crystal & symmetry & system & method & remark & D(E) averaged from about 0.4 eV below to about 0.4 eV above E$_F$ [states/eV per atom] \\
\hline
Ta$_2$Zr$_3$C$_5$ & R$\bar{3}$m & - & GGA-PBEsol & - & 0.263 \\
ZrWS$_3$Se & P3m1 & neutral W vacancy, 24 atoms per supercell & GFN1-xTB (tight binding) & doubtful: it relaxed to a cell whose proportions differ from the given one's by over 8% & 0.621 \\
AlGa$_3$N$_3$P & P3m1 & Hg substitutional on Ga (site 3 of 3), 1 of 12 replaced & GGA-PBEsol & - & 0.069 \\
theta-TaN & - & - & LDA & - & 0.074 \\
Re$_2$TaTi & Fm$\bar{3}$m & - & r²SCAN & - & 0.511 \\
Al$_3$Ga$_5$N$_3$Sb$_5$ & P3m1 & - & PBE+D2 & - & 0.213 \\
ordered Hf$_{0.5}$Ti$_{0.5}$W$_2$ & F$\bar{4}$3m & - & RPBE+SOC & - & 0.519 \\
TaWMo & Cmmm & - & rSCAN & - & 0.483 \\